DFT results

At the GGA-PBEsol level, InGaB2As3Sb in P1 shows a heat of formation of 0.15 eV/atom.

According to GGA-PBEsol, MgZnHfO₄ in Cm has a heat of formation of -2.65 eV/atom.